HSE predicts that cubic Ir₇Rh (space group Fm-3m, cubic) has a N(E) within ~0.4 eV of E_F of 0.720 states/eV per atom.
HSE predicts that neutral B at an interstitial site (Bᵢ) in triclinic Ag₄Al₃ (space group P1, triclinic) (28 atoms per supercell) has a N(E) within ~0.4 eV of E_F of 0.242 states/eV per atom.
HSE gives double perovskite Ba₂TmNbO₆ (remark: doubtful: the cells may be in different spin or electronic states, so their differences needn't come from the stated change) a N(E) within ~0.4 eV of E_F of 0.418 states/eV per atom.
OFR2 predicts that tetragonal Mg₈In (space group I4/mmm, tetragonal) has a N(E) within ~0.4 eV of E_F of 0.397 states/eV per atom.
HSE predicts that C substituting for Si (C_Si) in hexagonal pentatitanium trisilicide (16.7% C doping) has a N(E) within ~0.4 eV of E_F of 0.429 states/eV per atom.
r²SCAN gives a neutral Rh vacancy in Rh6BSn4 (space group P63/mmc) (44-atom cell) a N(E) within ~0.4 eV of E_F of 0.283 states/eV per atom.
GGA-PBEsol predicts that trigonal BaInTeO₆ (space group P312, trigonal) has a N(E) within ~0.4 eV of E_F of 0.736 states/eV per atom.
WC gives a neutral Sn-site vacancy (V_Sn) (site 3 of 3) in tetragonal La₂Pd₃InSn₄ (space group P-4m2, tetragonal) (30 atoms per supercell) a N(E) within ~0.4 eV of E_F of 0.501 states/eV per atom.
WC predicts that a neutral Nb-site vacancy (V_Nb) in trigonal niobium disilicide (space group P3₁12, trigonal) (27 atoms per supercell) has a N(E) within ~0.4 eV of E_F of 0.330 states/eV per atom.
OFR2 gives a neutral W-site vacancy (V_W) (site 1 of 2) in trigonal ordered Ta₀.₅Nb₀.₅WSe₄ (space group P3m1, trigonal) (36 atoms per supercell) a N(E) within ~0.4 eV of E_F of 0.611 states/eV per atom.
LDA gives F substituting for B (F_B) in tetragonal dicobalt boride (space group I4/mcm, tetragonal) (on 1 of 8 sublattice sites) a N(E) within ~0.4 eV of E_F of 1.064 states/eV per atom, a spin polarisation of the electronic states near the Fermi level of -58.76 %, a M_tot per cell of 19.59 μ_B and a largest atomic spin magnetic moment of 1.442 μ_B.
GGA-PBEsol gives a neutral H interstitial in MgHf4N5 (space group I4/m) (30-atom cell) a N(E) within ~0.4 eV of E_F of 0.198 states/eV per atom.
HSE predicts that Ba substituting for La (Ba_La) (next to 4 La and 12 Pt) in monoclinic La₃YPt₈ (space group Cm, monoclinic) (on 1 of 9 sublattice sites) (remark: doubtful: the average over energy may be far from the value at the Fermi level itself, and can even change the other way) has a N(E) within ~0.4 eV of E_F of 0.366 states/eV per atom.
HSE predicts that Ga substituting for Al in LaAg6Al2 (space group P4/mmm) (1 in 8) has a N(E) within ~0.4 eV of E_F of 0.367 states/eV per atom.
GGA-PBEsol gives Co substituting for Mn (Co_Mn) in monoclinic MnFe₂Ni₅ (space group C2/m, monoclinic) (on 1 of 4 sublattice sites) a N(E) within ~0.4 eV of E_F of 1.025 states/eV per atom, a spin polarisation of the electronic states near the Fermi level of -27.84 %, a M_tot per cell of 44.33 μ_B and a largest atomic spin magnetic moment of 2.904 μ_B.
r2SCAN+SOC gives a neutral Mo-site vacancy (V_Mo) (next to 6 Mo and 6 Pt) in tetragonal Mo₅Pt₄ (space group I4/mmm, tetragonal) (27 atoms per supercell) a N(E) within ~0.4 eV of E_F of 0.841 states/eV per atom.
HSEsol predicts that Cd substituting for Mg in Mg2Au9Ag (space group P4/mmm) (1 in 4) has a N(E) within ~0.4 eV of E_F of 0.235 states/eV per atom.
r2SCAN+rVV10+SOC predicts that Zr2CuAs4 (space group P-4m2) has a N(E) within ~0.4 eV of E_F of 0.235 states/eV per atom.
HSE gives In substituting for Pd in Zr2Pd2Cu2GaAl (space group P-4m2) (12.5% In) a N(E) within ~0.4 eV of E_F of 0.212 states/eV per atom.
LAK gives tetragonal MgYSn₂ (space group I-42m, tetragonal) a N(E) within ~0.4 eV of E_F of 0.255 states/eV per atom.
LDA predicts that tetragonal ZrCuGaGe (space group P4/nmm, tetragonal) has a N(E) within ~0.4 eV of E_F of 0.494 states/eV per atom.
WC predicts that a neutral C-site vacancy (V_C) (site 5 of 5) in monoclinic Zr₃TiMoC₅ (space group Cm, monoclinic) (30 atoms per supercell) has a N(E) within ~0.4 eV of E_F of 0.243 states/eV per atom.
HSE gives Y2MnIr4Si3 (space group P-4m2) (remark: not the ground state) a N(E) within ~0.4 eV of E_F of 0.387 states/eV per atom, a spin polarisation of the electronic states near the Fermi level of -0.62 % and a largest atomic spin magnetic moment of 4.051 μ_B.
r²SCAN gives Pb substituting for Ti (Pb_Ti) (site 2 of 2) in tetragonal ordered Hf₀.₂₅Zr₀.₂₅Ti₀.₅N (space group P4mm, tetragonal) (on 1 of 8 sublattice sites) a N(E) within ~0.4 eV of E_F of 0.346 states/eV per atom.
r²SCAN gives Sr2MgGa3Sn4 (space group C222) a N(E) within ~0.4 eV of E_F of 0.339 states/eV per atom.
GGA-PBEsol predicts that BiSbAs2 (space group Pm) has a N(E) within ~0.4 eV of E_F of 0.169 states/eV per atom.
HSE06+D3(BJ) predicts that a neutral W-site vacancy (V_W) in monoclinic ZrW₂MoS₈ (space group Cm, monoclinic) (24 atoms per supercell) (remark: doubtful: the average over energy may be far from the value at the Fermi level itself, and can even change the other way) has a N(E) within ~0.4 eV of E_F of 0.235 states/eV per atom.
r²SCAN predicts that a neutral Mo-site vacancy (v_Mo) (8-fold site) in tetragonal V₄Mo₃Fe (space group P4/mmm, tetragonal) (32 atoms per supercell) (remark: doubtful) has a N(E) within ~0.4 eV of E_F of 0.774 states/eV per atom, a spin polarisation of the electronic states near the Fermi level of 8.29 %, a M_tot per cell of 4.205 μ_B and a largest atomic spin magnetic moment of 2.520 μ_B.
WC predicts that a neutral Cu-site vacancy (V_Cu) in cubic TiNi₄Cu (space group F-43m, cubic) (24 atoms per supercell) has a N(E) within ~0.4 eV of E_F of 0.807 states/eV per atom.
HSE12 gives trigonal Mg₃Y₃PdGa₂ (space group P31m, trigonal) a N(E) within ~0.4 eV of E_F of 0.524 states/eV per atom.
BEEF-vdW predicts that In substituting for Pd (site 2 of 3) in Zr3Pd4 (space group R-3) (1 in 16) has a N(E) within ~0.4 eV of E_F of 0.941 states/eV per atom.
r2SCAN+SOC predicts that a neutral Pd-site vacancy (V_Pd) (site 1 of 3) in tetragonal Sr₂Pd₄AuGa₃ (space group P-4m2, tetragonal) (30 atoms per supercell) has a N(E) within ~0.4 eV of E_F of 0.432 states/eV per atom.